DFT results

PBEsol gives W randomly substituted for Al in WAl5 in P6322 (6.2 per 100 lattice sites, or 8% of the Al sites) a typical W–W NN distance of 2.78 angstrom, a typical nearest-neighbor distance from W to Al of 2.70 angstrom and a typical Al–Al NN distance of 2.72 angstrom. PBEsol predicts that atomic site-swapping disorder in WSi2 (tungsten disilicide) in I4/mmm (long-range order parameter 0.76, where 1 is ordered and 0 random) has a typical W–W NN distance of 2.96 angstrom, a typical nearest-neighbor distance from W to Si of 2.54 angstrom and a typical Si–Si NN distance of 2.53 angstrom. PBEsol gives randomly distributed W vacancies in WC (tungsten carbide) in P-6m2 (2.9 per 100 lattice sites, or 6% of the W sites) a typical W–W NN distance of 2.81 angstrom, a typical nearest-neighbor distance from W to C of 2.14 angstrom and a typical C–C NN distance of 2.76 angstrom.